Calculations on magnesium at the Σ5 (310)[001] symmetric tilt grain boundary in fcc aluminum (one impurity atom per 1.01 nm²) with DFT (PBEsol) (remark: only its sign in r2SCAN was checked against measurements) yield a change in Griffith work of interfacial separation per solute atom (Rice-Wang, negative if embrittling), solute kept at the site where cleavage finds it of 0.14 eV.
Calculations on Mn impurity at the Σ9 (114)[1-10] symmetric tilt grain boundary in face-centered cubic Ir (one impurity atom per 1.25 nm²) with RPBE (remark: only its sign in r2SCAN was checked against measurements; the parted cell's thin grains changed as it relaxed) yield a Rice-Wang change in work of separation per solute atom, solute at its most stable site on either fracture surface (negative if embrittling) of -0.09 eV.
With RPBE, we obtain for Ta on the Si site at the (112)[1-10] symmetric tilt grain boundary in C11b MoSi2 (one impurity atom per 0.82 nm²) (remark: not checked against measurements) a change in Griffith work of interfacial separation per solute atom (Rice-Wang, negative if embrittling), solute kept at the site where cleavage finds it of 0.67 eV.
Calculations on P substituting for Ru at the metastable form of the coincidence interface of RuAl(110) with O-terminated α-quartz SiO2(0001) (1 solute per 1.26 nm², 10:6 surface unit cell match, twist angle 0°, SiO2 strain 1.1% and -1%) with DFT (PBEsol) (remark: the same calculation in r2SCAN missed its lab check; an idealized interface, with no sites tried inside the SiO2; the partner has distorted; the clean interface may be only metastable; the interface was relaxed in a higher electronic state; the conductor would break within itself first; the fracture surfaces are metastable; the bare oxygen-rich face may have a lower form) yield a free-surface minus interface segregation energy per solute atom (Rice-Wang, negative = embrittling), with the solute on the RuAl fracture surface of -0.15 eV.
Calculations on bcc Mo Σ5 (210)[001] symmetrical tilt grain boundary with F impurity (one impurity atom per 0.89 nm²) with RPBE (remark: only its sign in r2SCAN was checked against measurements) yield a Rice-Wang change in work of separation per solute atom, solute at its most stable site on either fracture surface (negative if embrittling) of -3.29 eV.
Calculations on Al-substituting Mn at the [001] symmetric tilt Σ5 (310) grain boundary in CsCl-type RuAl (one impurity atom per 0.84 nm²) with DFT (PBEsol) (remark: not checked against measurements; the host has moments that may be an artifact) yield a change in Griffith work of interfacial separation per solute atom (Rice-Wang, negative if embrittling), solute kept at the site where cleavage finds it of 0.42 eV.
With r2SCAN meta-GGA, we obtain for gold at the Σ5 (310)[001] symmetric tilt grain boundary in fcc copper (one impurity atom per 0.81 nm²) (remark: only its sign was checked against measurements) a change in Griffith work of interfacial separation per solute atom (Rice-Wang, negative if embrittling), solute kept at the site where cleavage finds it of 0.09 eV and a ΔW_sep (solute at its as-cleaved surface site) of 0.02 J m-2.
Calculations on Cl substituting for Cu at the (112)[1-10] symmetric tilt grain boundary in θ-CuAl2 (one solute atom per 0.83 nm²) with r2SCAN meta-GGA (remark: not checked against measurements; the fracture surfaces are metastable) yield a Rice-Wang change in work of separation per solute atom, solute at its most stable site on either fracture surface (negative if embrittling) of -3.17 eV, a ΔW_sep per unit area with the solute on its preferred fracture surface, at the most stable site of -0.61 J m-2 and a fracture-surface segregation energy, lowest over the sites of both surfaces, relative to substitutional solute in bulk CuAl2 (negative = attractive) of -4.65 eV.
With r2SCAN meta-GGA, we obtain for Cl substituting for Ir at the coincidence interface of IrAl(110) with Ta-terminated WC-type TaN(0001) (one solute atom per 1.14 nm², matched at 9:16 surface cells, rotated by 5.9°, TaN strained by -0.4% and -4.2%) (remark: this method missed its lab check; an idealized interface, with no sites tried inside the TaN; the host has moments that may be an artifact; the conductor would break within itself first) a free-surface minus interface segregation energy per solute atom (Rice-Wang, negative = embrittling), with the solute on the IrAl fracture surface of -3.46 eV and a change in ideal work of separation per unit area on solute segregation, solute remaining on the IrAl surface of -0.49 J m-2.
Calculations on Mo at the coincidence interface of Ru(0001) with bcc Ta(110) (1 solute per 0.76 nm², 6:5 surface unit cell match, twist angle 19.5°, Ta strain 0.2% and -1.8%) with RPBE (remark: the same calculation in r2SCAN missed its lab check; an idealized interface, with no sites tried inside the Ta; the conductor would break within itself first) yield a change in Griffith work of interfacial separation per solute atom (Rice-Wang, negative if embrittling), solute on the ruthenium fracture surface of -0.24 eV.
Calculations on interstitial H at the coincidence interface of Si-terminated CoSi2(111) with N-terminated WC-type TaN(0001) (one solute atom per 0.86 nm², matched at 7:12 surface cells, rotated by 10.9°, TaN strained by -2.2% and -2.2%) with RPBE (remark: the same calculation in r2SCAN missed its lab check; an idealized interface, with no sites tried inside the TaN; a lower structure may exist; the clean interface may be only metastable; the conductor would break within itself first; the fracture surfaces are metastable) yield a free-surface minus interface segregation energy per solute atom (Rice-Wang, negative = embrittling), with the solute on the CoSi2 fracture surface of -0.30 eV.
Calculations on interstitial O in the coincidence interface between Ta-terminated WC-type TaN(0001) and Si-terminated NiSi2(111) (1 solute per 0.88 nm², 7:12 surface unit cell match, twist angle 10.9°, TaN strain -1% and -1%) with DFT (PBEsol) (remark: the same calculation in r2SCAN missed its lab check; an idealized interface, with no sites tried inside the TaN; the conductor would break within itself first) yield a free-surface minus interface segregation energy per solute atom (Rice-Wang, negative = embrittling), with the solute on the TaN fracture surface of -2.49 eV.
Calculations on W at the Cu(111)/β-Si3N4(0001) coincidence interface (1 solute per 0.50 nm², 9:1 surface unit cell match, twist angle 0°, Si3N4 strain -0.3% and -0.3%) with RPBE (remark: the same calculation in r2SCAN missed its lab check; an idealized interface, with no sites tried inside the Si3N4; the conductor would break within itself first; the fracture surfaces are metastable) yield a change in Griffith work of interfacial separation per solute atom (Rice-Wang, negative if embrittling), solute on the copper fracture surface of 0.70 eV.
Calculations on W at the coincidence interface of Ru(0001) with N-terminated TiN(111) (one solute atom per 1.01 nm², matched at 16:13 surface cells, rotated by 13.9°, TiN strained by 0.3% and 0.3%) with r2SCAN meta-GGA (remark: this method missed its lab check; an idealized interface, with no sites tried inside the TiN) yield a change in Griffith work of interfacial separation per solute atom (Rice-Wang, negative if embrittling), solute on the ruthenium fracture surface of 0.44 eV and a W_sep(segregated) − W_sep(clean), solute on the Ru free surface of 0.07 J m-2.
Calculations on interfacial Ta at coincident Mo(110)/w-AlN(000-1) (N-terminated) (1 solute per 0.84 nm², 6:5 surface unit cell match, twist angle 19.5°, AlN strain 1.4% and -0.6%) with r2SCAN meta-GGA (remark: this method missed its lab check; an idealized interface, with no sites tried inside the AlN; includes a transfer of charge that parted faces wouldn't have) yield a free-surface minus interface segregation energy per solute atom (Rice-Wang, negative = embrittling), with the solute on the AlN fracture surface of -3.18 eV and a change in ideal work of separation per unit area on solute segregation, solute remaining on the AlN surface of -0.60 J m-2.
With RPBE, we obtain for P substituting for Ir at the Σ5 (310)[001] symmetric tilt grain boundary in CsCl-type IrAl (one solute atom per 0.85 nm²) (remark: not checked against measurements) a change in Griffith work of interfacial separation per solute atom (Rice-Wang, negative if embrittling), solute kept at the site where cleavage finds it of -0.79 eV.
With RPBE, we obtain for Cu substituting for Al at the coincidence interface of Al3Sc(111) with O-terminated α-quartz SiO2(0001) (one solute atom per 0.87 nm², matched at 3:4 surface cells, rotated by 30°, SiO2 strained by 1.7% and 1.7%) (remark: the same calculation in r2SCAN missed its lab check; an idealized interface, with no sites tried inside the SiO2; the partner has distorted; a lower structure may exist; the conductor would break within itself first; the fracture surfaces are metastable; the bare oxygen-rich face may have a lower form) a free-surface minus interface segregation energy per solute atom (Rice-Wang, negative = embrittling), with the solute on the Al3Sc fracture surface of 0.80 eV.
Calculations on W substituting for Al at the Σ5 (310)[001] symmetric tilt grain boundary in CsCl-type NiAl (one solute atom per 0.78 nm²) with DFT (PBEsol) (remark: not checked against measurements) yield a Rice-Wang change in work of separation per solute atom, solute at its most stable site on either fracture surface (negative if embrittling) of -0.04 eV.
With r2SCAN meta-GGA, we obtain for Ti at the (11-24)[1-100] symmetric tilt grain boundary in hcp Ru (one solute atom per 0.65 nm²) (remark: only its sign was checked against measurements; the host has moments that may be an artifact) a Rice-Wang change in work of separation per solute atom, solute at its most stable site on either fracture surface (negative if embrittling) of -0.46 eV and a ΔW_sep per unit area with the solute on its preferred fracture surface, at the most stable site of -0.11 J m-2.
Calculations on Ru segregant at the Ta-terminated Cu(111)/WC-type TaN(0001) coincidence interface (1 solute per 0.66 nm², 4:3 surface unit cell match, twist angle 30°, TaN strain -0.6% and -0.6%) with DFT (PBEsol) (remark: the same calculation in r2SCAN missed its lab check; an idealized interface, with no sites tried inside the TaN; the conductor would break within itself first) yield a free-surface minus interface segregation energy per solute atom (Rice-Wang, negative = embrittling), with the solute on the TaN fracture surface of -0.08 eV.
With DFT (PBEsol), we obtain for W-segregated Mo(001)/TiN(001) coincidence interface (1 solute per 0.79 nm², 8:9 surface unit cell match, twist angle 45°, TiN strain -0.7% and -0.7%) (remark: the same calculation in r2SCAN missed its lab check; an idealized interface, with no sites tried inside the TiN) a change in Griffith work of interfacial separation per solute atom (Rice-Wang, negative if embrittling), solute on the molybdenum fracture surface of -0.14 eV.
Calculations on manganese segregated at the Cu(111)∥W(110) coincidence interface (1 solute per 1.11 nm², 10:8 surface unit cell match, twist angle 5.3°, W strain -0.3% and -2.3%) with DFT (PBEsol) (remark: the same calculation in r2SCAN missed its lab check; an idealized interface, with no sites tried inside the W; the conductor would break within itself first) yield a change in Griffith work of interfacial separation per solute atom (Rice-Wang, negative if embrittling), solute on the tungsten fracture surface of 0.41 eV.
With DFT (PBEsol), we obtain for interfacial Ag in the Cu(111)/Ti-TiN(111) coincidence interface (Ti-terminated TiN) (1 solute per 0.66 nm², 4:3 surface unit cell match, twist angle 30°, TiN strain -2.4% and -2.4%) (remark: the same calculation in r2SCAN missed its lab check; an idealized interface, with no sites tried inside the TiN; the conductor would break within itself first) a free-surface minus interface segregation energy per solute atom (Rice-Wang, negative = embrittling), with the solute on the TiN fracture surface of -0.58 eV.
With r2SCAN meta-GGA, we obtain for carbon at the Σ5 (310)[001] symmetric tilt grain boundary in fcc rhodium (one impurity atom per 0.91 nm²) (remark: only its sign was checked against measurements) a Rice-Wang change in work of separation per solute atom, solute at its most stable site on either fracture surface (negative if embrittling) of -0.54 eV and a ΔW_sep per unit area with the solute on its preferred fracture surface, at the most stable site of -0.09 J m-2.